{"compound": "orthorhombic Ni2Co5Rh", "space_group": "Pmmn, orthorhombic", "system": "(100) facet, 6.0-Å-thick slab", "method": "DFT-r2SCAN", "calculated band-gap energy [eV]": 0.00}
{"compound": "Zr10AlSn5", "space_group": "Amm2", "system": "far pair", "method": "DFT-HSE06", "density of states N(E) averaged over approximately EF ± 0.4 eV [states/eV per atom]": 0.435}
{"compound": "orthorhombic PtSbSe", "space_group": "Pmn21, orthorhombic", "method": "BEEF-vdW", "remark": "doubtful: it includes the strain energy of another functional's geometry", "formation enthalpy [eV atom⁻¹]": -0.36}
{"compound": "tetragonal Ni5Fe", "space_group": "P4/mmm, tetragonal", "system": "(110) facet, 6.9-Å-thick slab", "method": "DFT-PBEsol", "density of states N(E) averaged over approximately EF ± 0.2 eV [states/eV per atom]": 1.368, "spin polarisation near the Fermi level [%]": -77.49, "largest local spin magnetic moment μ_spin [μ_B]": 2.991}
{"compound": "MgTl2SnS4", "space_group": "I-42m", "system": "Bi substituting for Sn, 1 in 4", "method": "WC", "remark": "doubtful: it includes the strain energy of another functional's geometry", "substitution energy E_sub [eV]": 1.60}
{"compound": "rhombohedral Ag6Au8Pt", "space_group": "R-3, rhombohedral", "method": "EAM (force field)", "frequency of the lowest Γ-point optical mode (negative values denote imaginary frequencies) [cm-1]": 23.84}
{"compound": "monoclinic Ni4Pt2Co3", "space_group": "C2/m, monoclinic", "method": "SevenNet-l3i5 (machine-learned potential)", "frequency of the lowest Γ-point optical mode (negative values denote imaginary frequencies) [cm-1]": 80.31}
{"compound": "trigonal Cu9NiPt2", "space_group": "P-3m1, trigonal", "system": "(0001) facet, 18.8-Å-thick slab", "method": "DFT-PBEsol", "density of states N(E) averaged over approximately EF ± 0.2 eV [states/eV per atom]": 0.490}
{"compound": "orthorhombic CdSr2O3", "space_group": "Immm, orthorhombic", "system": "(001) facet, 10.4-Å-thick slab", "method": "DFT-HSE06", "calculated Eg (direct) [eV]": 2.187}
{"compound": "orthorhombic Ga2InSb3", "space_group": "C2221, orthorhombic", "system": "(010) facet, 9.4-Å-thick slab", "method": "DFT-PBEsol", "remark": "doubtful: the cells may differ in a second way, such as a distortion that only some of them made, so their differences needn't come from the stated change", "work function [eV]": 4.20}
{"compound": "BaCaZn2Sn2", "space_group": "P-3m1", "system": "(11-20) surface, 7.0 Å film", "method": "optPBE-vdW", "work function [eV]": 3.89}
{"compound": "monoclinic As2S2Se", "space_group": "P21/c, monoclinic", "system": "atomically thin sheet, number of layers: 1", "method": "DFT (LDA)", "ionization potential (IP) [eV]": 5.81}
{"compound": "tetragonal Cu2Pt9Ta", "space_group": "P4/mmm, tetragonal", "system": "neutral vacant Pt site (site 1 of 4), supercell size: 24 atoms, reference: pure elements", "method": "r2SCAN+SOC", "remark": "doubtful: it includes the strain energy of another functional's geometry", "E_form [eV]": 1.49}
{"compound": "Cs5CuBi2", "space_group": "R-3m", "system": "neutral Bi vacancy, 32-atom cell", "method": "DFT-r2SCAN", "total spin magnetic moment of the cell [μ_B]": 0.989, "largest local spin magnetic moment μ_spin [μ_B]": 0.061}
{"compound": "trigonal Co6LiGe6", "space_group": "P-31m, trigonal", "system": "Al replacing Ge (site 3 of 3), site fraction 1/18", "method": "DFT-r2SCAN", "density of states N(E) averaged over approximately EF ± 0.4 eV [states/eV per atom]": 0.739}
{"compound": "cubic SnYBa2O6", "space_group": "Fm-3m, cubic", "system": "F replacing O, site fraction 1/18", "method": "DFT-PBEsol", "substitution energy E_sub [eV]": -3.32}